- C15H18O5S2 (Cc, monoclinic): r2SCAN+rVV10 hole mass (at 2° from a) 8.4 m_e